- K2NiP (10-10) (No. 187), treated as non-magnetic: r2SCAN surface formation energy 0.3 J/m^2
- B6Ca2O11 (111) (No. 100): r2SCAN surface formation energy 0.7 J/m^2
- YFeC2 (Amm2), (102) surface: r2SCAN surface formation energy 1.7 J/m^2
- Co2CuGa4 (P4/mmm), (111) surface: r2SCAN surface formation energy 1.3 J/m^2
- MoO7Pt2 (211) (No. 5): r2SCAN (remark: may be polar) surface formation energy 1.2 J/m^2
- AsCoNi (111) (No. 38): r2SCAN surface formation energy 1.2 J/m^2
- AlVO4 (I-4), (100) surface, another cut: r2SCAN (remark: may be polar) surface formation energy 1.7 J/m^2
- CrTe (P4/nmm), (001) surface: r2SCAN+rVV10 surface formation energy 0.2 J/m^2
- CoF2 (221) (No. 60): r2SCAN+rVV10 surface formation energy 0.8 J/m^2
- perovskite CoO3Sr (110): r2SCAN surface formation energy 0.9 J/m^2
- AgPSe (010) (No. 62): r2SCAN+rVV10 surface formation energy 0.4 J/m^2
- Ni2In-type F2Sr (10-11) (No. 194): r2SCAN (remark: perhaps lowered by a distortion) surface formation energy 0.4 J/m^2; vs experiment: F2Sr (fluorite, Fm-3m): surface energy 0.26 J/m² (controlled cleavage)
- Hf7O44Th14Ti (1-10) (No. 1): r2SCAN surface formation energy 1.5 J/m^2
- GeO6Tc2 (110) (No. 60): r2SCAN surface formation energy 1.6 J/m^2
- AgBiCdSnSr2 (01-12) (No. 156): r2SCAN+rVV10 surface formation energy 0.8 J/m^2
- As4CrHf4Ni3 (001) (No. 6): r2SCAN surface formation energy 1.6 J/m^2